| Crystal | Space group | Functional | Remark | Mixing energy relative to SnGeSi₄ and PbGeSi₄ in the Cm structure [meV/atom] |
|---|---|---|---|---|
| SnPbGe₂Si₈ | #1 | LAK | doubtful: it includes the strain energy of another functional's geometry | 0.491 |